Simulation summary

We ran r2SCAN+rVV10 on the etch step (*Si)2Si(OH)2 + HF(g) → (*Si)SiF(OH)2 + *SiH (HF breaking the Si-Si back bond; once the site has reacted with 1 H2O) on mono-H-terminated Si(111), one H per top-layer Si (surface area of 1.15 nm² per cell) (remark: not checked against measurements) and found that its E_ads before reaction (negative = bound) is -0.53 eV and its reaction energy referenced to the separated reactants is -1.22 eV.